DFT results

According to r2SCAN, diffusion of N in bulk bcc Mo (remark: this method missed its lab check) has a migration barrier of the interstitial N of 0.79 eV.
According to r2SCAN, N migration along the Ti-terminated Rh(111)/TiN(111) coincidence interface (periodic interface cell with 16:13 surface cells, 13.9° between the lattices, TiN strain -0.4% × -0.4%) (remark: this method missed its lab check; an idealized interface) has a N interstitial migration barrier along [-101] of 2.10 eV and a N interstitial migration barrier along [1-21] of 2.10 eV.